Simulation summary

With PBEsol, we obtain for cubic RuSi (space group No. 221) (in tension along [110], other stresses relaxed) (remark: the same calculation in r2SCAN missed its lab check; in r2SCAN an instability sets in before the peak) an ideal tensile strength (first peak of the true stress) of 34.6 GPa.
Calculations on cubic CoSi2 (space group No. 225) (fluorite-type structure, under a constant hydrostatic pressure of 4 GPa, in tension along [111], other stresses relaxed, stress and strain counted from the hydrostatic state) with r2SCAN (remark: not checked against measurements; the structure may change to another form before the highest stress; in r2SCAN an instability sets in before the peak) yield an ideal tensile strength (first peak of the true stress) of 41.2 GPa and an engineering tensile strain at the peak stress of 32.5 %.
With r2SCAN, we obtain for an ordered alloy with Sn on 1 of 16 C sites in C (space group Fd-3m) (neutral C15Sn cell of symmetry F-43m, in tension along [111], other stresses relaxed) (remark: not checked against measurements; earlier instabilities weren't tested) an ideal tensile strength (first peak of the true stress) of 16.4 GPa and an engineering tensile strain at the peak stress of 5.0 %.
Calculations on cubic Ir (space group No. 225) (in tension along [221], other stresses relaxed) with RPBE (remark: the same calculation in r2SCAN missed its lab check; in r2SCAN an instability sets in before the peak) yield an ideal tensile strength (first peak of the true stress) of 31.2 GPa.
Calculations on an ordered alloy with zinc at a site fraction x = 1/16 on the silicon sublattice of Si (space group No. 227) (neutral Si15Zn cell of symmetry F-43m, in tension along [111], other stresses relaxed) with RPBE (remark: not checked against measurements; earlier instabilities weren't tested) yield an ideal tensile strength (first peak of the true stress) of 16.4 GPa, an engineering tensile strain at the peak stress of 18.6 % and a change in the ideal tensile strength from the pure host's of -10.6 %.
Calculations on cubic Au (space group No. 225) (in tension along [111], other stresses relaxed) with RPBE (remark: the same calculation in r2SCAN missed its lab check; in r2SCAN an instability sets in before the peak) yield an ideal tensile strength (first peak of the true stress) of 5.83 GPa.
Calculations on monoclinic Ga2O3 (space group No. 12) (β-gallia-type structure, axes b < c < a, β = 104°, in tension along [001], other stresses relaxed) with r2SCAN (remark: this method missed its lab check; the functionals may not fail in the same way) yield an ideal tensile strength (first peak of the true stress) of 15.0 GPa and a ratio of the ideal strength to the Young's modulus of 0.060.
With r2SCAN, we obtain for cubic NNb (space group No. 225) (in tension along [100], other stresses relaxed) (remark: this method missed its lab check; in r2SCAN the structure is unstable, or nearly so, even before it's strained; earlier instabilities weren't tested) an ideal tensile strength (first peak of the true stress) of 30.3 GPa and a ratio of the ideal strength to the Young's modulus of 0.047.
With RPBE, we obtain for an ordered alloy with beryllium at a site fraction x = 1/8 on the gallium sublattice of AsGa (space group No. 216) (neutral Ga7BeAs8 cell of symmetry F-43m, in tension along [111], other stresses relaxed) (remark: not checked against measurements; earlier instabilities weren't tested) an ideal tensile strength (first peak of the true stress) of 9.32 GPa, an engineering tensile strain at the peak stress of 12.5 % and a change in the ideal tensile strength from the pure host's of -2.6 %.
With PBEsol, we obtain for a perfect crystal of CsCl-type NiAl (pulled normal to (111) at 0 K with the lateral lattice held and no shear, in its smallest cell, which allows no slip) (remark: not checked against measurements) an ideal tensile strength (the highest normal stress) of 27.9 GPa.
With PBEsol, we obtain for Al (space group Fm-3m) (under a constant hydrostatic pressure of 8 GPa, in tension along [100], other stresses relaxed, stress and strain counted from the hydrostatic state) (remark: not checked against measurements; in r2SCAN an instability sets in before the peak) an ideal tensile strength (first peak of the true stress) of 21.2 GPa and an engineering tensile strain at the peak stress of 40 %.
With RPBE, we obtain for LiNbO3 (space group R3c) (LiNbO3-type structure, in tension along [2-1-13], other stresses relaxed) (remark: the same calculation in r2SCAN missed its lab check) an ideal tensile strength (first peak of the true stress) of 4.14 GPa.